| Formula | Space group | Case | Method | Result |
|---|---|---|---|---|
| Pb3MgS3Se | R3m, #160 | - | r²SCAN | enthalpy of formation -0.87 eV atom⁻¹ |
| TaPt2S3Se3 | Cm, #8 | - | r2SCAN+D3(BJ) | enthalpy of formation -0.62 eV atom⁻¹ |
| SrSc2S4 | I422, #97 | in the unit cell of SrAl2S4 | HSE06 | calculated minimum direct band gap 2.535 eV |
| Hg2Zn3Se4Te | R3m | - | r2SCAN+D3(BJ) | mean atomic volume 26.1 Å^3/atom |
| MgCa2F6 | P-31m | +1.5% uniaxial strain along [0001] | PET-OMat-S (machine-learned potential) | mean atomic volume 14.1 Å^3/atom |
| ordered MgTe0.5S0.25Se0.25 | Pmm2, #25 | - | r²SCAN | average distance between Te and its 4 nearest neighbours 2.759 Å |
| TaCoGe | P63mc, #186 | - | PBEsol | ρ_calc 12.24 g/cm^3; mean NN distance 2.428 Å; cell parameter a 4.005 Å; unit-cell parameter c 6.104 Å; mean distance d_avg of the 14 nearest atoms from the Ta site 2.830 Å |
| Y2ZnGeO6 | R-3, #148 | - | PBEsol | bulk modulus K 142 GPa |
| ordered LiInSe1.5Te0.5 | C2, #5 | - | r2SCAN+D3(BJ)-ATM | calculated E_gap 1.99 eV |
| ordered Sc2Hf0.5Ti0.5In3 | I4/mmm, #139 | under biaxial strain of +2.25% in the (001) plane, other dimensions fixed | HSE06 | DOS within ~0.4 eV of EF 0.444 states/eV per atom; spin polarization near EF 13.77 %; largest on-site spin moment 1.349 μ_B; strain energy per atom 15.29 meV/atom; average in-plane stress (tensile positive) 3.626 GPa |
| Pd5Zn | Cmmm, #65 | - | HSE06 | enthalpy of formation -0.33 eV atom⁻¹ |
| ScAgSiSn | Pmmm | - | PBEsol | bulk modulus K 92 GPa |